{"formula": "LiYSn2", "sg": "I4/mmm", "xc": "r2SCAN", "D_calc [g cm⁻³]": 5.761, "average nearest-neighbor distance ⟨d_NN⟩ [angstrom]": 3.222, "lattice parameter along the a axis [angstrom]": 4.627, "cell parameter along the c axis [angstrom]": 8.973, "mean bond length between the Li site and its 12 nearest neighbours [angstrom]": 3.239}